Computed values

## copper interstitial in amorphous TeO2, q = +1, E_F = E_g/2 above the VBM, average of the lowest-energy sites of all cells
DD-PBE0 on r²SCAN geometries results
remark: not checked against measurements; a learned potential made the glass
solution energy with a gas-phase Cu atom as reference: -2.87 eV